FeMnNiPt in P4/mmm by WC → total magnetic moment per atom 1.74 μB/atom
NiPt in R-3m, +2.4% uniaxial strain along [0001] by DFT-LDA → total magnetic moment per atom 0.46 μB/atom; vs experiment: unstrained NiPt (disordered, Fm-3m): saturation moment per atom = 0.25 μB (disordered, vibrating sample magnetometer)
MnFePtPd in Pmmm by DFT (PBE) → total magnetic moment per atom 0.00 μB/atom
LaMnSO<sub>6</sub> in C2/c by PBE+U → total magnetic moment per atom 0.44 μB/atom
Co<sub>6</sub>TiSiGe<sub>5</sub> in P6mm, +1.5% uniaxial strain along [0001], other dimensions held by DFT (PBE) → total magnetic moment per atom 0.04 μB/atom
Ba2FeNbO6 in P4/mmm, P4/mmm order with 67% unlike pairs by PBE+U → total magnetic moment per atom 0.50 μB/atom
FeLa2BiO6 in R-3, -0.8% uniaxial strain along [1-100] by DFT (PBEsol) → total magnetic moment per atom 0.50 μB/atom
Al<sub>3</sub>V<sub>3</sub>P<sub>8</sub> in R3 by LAK → total magnetic moment per atom 0.57 μB/atom